Computed values

V_O complex with 2 N replacing 2 neighboring O, near the a-HfO2/a-In3GaZn2O8 interface, z = 0.5 Å into amorphous In3GaZn2O8, with z = 0 at interface 1
functional: HSE06
remark: one site in one model; shallow levels aren't counted; involves a charge at which two N have bonded as N2 or its anion; the defect moves or rebonds away from this site
stable charge with the Fermi level at the VBM of amorphous In3GaZn2O8: 6 e
stable charge with the Fermi level at the CBM of amorphous In3GaZn2O8: 5 e

oxygen interstitial near the heterointerface of an amorphous Al2O3 film on amorphous In3GaZn2O8, in a-In3GaZn2O8 6.2 Å from interface 2, nearest neighbours 1 In + 2 O when q = +2, 2 In + 1 Zn when q = -2
functional: r2SCAN
remark: one site in one model; shallow levels aren't counted; the defect moves or rebonds away from this site; its depth differs with its charge
stable charge with the Fermi level at the VBM of amorphous In3GaZn2O8: 1 e
stable charge with the Fermi level at the CBM of amorphous In3GaZn2O8: -2 e